Computed values

crystal & symmetry & system & functional & remark & bulk modulus [GPa] & experiment \\
\hline
Y2SrCl8 & P4/mmm & - & SevenNet-l3i5 (machine-learned potential) & - & 36 & - \\
RuCu7 & Fm-3m & - & PET-OMat-S (machine-learned potential) & - & 155 & - \\
InAsS4 & I-4 & - & r²SCAN & - & 19 & - \\
FeGeAl & I4mm & - & r²SCAN & - & 153 & - \\
MgBe3Se4 & P-43m & - & PET-OMAD-S (machine-learned potential) & - & 67 & - \\
Al4GaCo5 & P4/mmm & - & PET-OMat-S (machine-learned potential) & - & 175 & - \\
Pd4Pt3Fe8Mn & P4mm & - & MACE-MPA-0 (machine-learned potential) & - & 176 & - \\
Pb2SrAs2 & P-3m1 & - & PBEsol & - & 41 & - \\
Co6CrY & P4/mmm & - & LDA & doubtful & 215 & - \\
AlCaCl6 & Fm-3m & - & PET-MAD-S 1.6 (machine-learned potential) & - & 30 & - \\
Li2ZnGeO4 & I-42m & - & SevenNet-l3i5 (machine-learned potential) & - & 90 & - \\
Ni2Pt3Co2 & R3m & - & MACE-MPA-0 (machine-learned potential) & - & 218 & - \\
In2NiAg3Au2 & Amm2 & - & MACE-MPA-0 (machine-learned potential) & - & 94 & - \\
Al3Co6Y2B & P-6m2 & - & MACE-MPA-0 (machine-learned potential) & - & 120 & - \\
In2Ta3Zr3 & I4mm & - & PBEsol & - & 129 & - \\
Ni3CoCa2 & C2/m & with the lattice vectors of Ca2CoPt3 & PBEsol & - & 45 & - \\
rock-salt scandium phosphide & Fm-3m & - & PBEsol & - & 104 & - \\
CaCr2In4 & I4/mmm & - & PBEsol & not the ground state & 59 & - \\
NiO & Fm-3m & - & rev-vdW-DF2 & - & 169 & bulk modulus 205 GPa \\
Ga2Y2ScN5 & Imm2 & - & PBEsol & - & 140 & - \\
TiW3C2Ge2 & P3m1 & - & HSE06 & - & 236 & - \\
NiOs2W & P4/mmm & - & PBEsol & - & 354 & - \\
AlSc3 & Pm-3m & with the lattice vectors of Sc3Sn & HSE06 & - & 56 & - \\
CuSc3O & P4/mbm & - & PBEsol & - & 113 & - \\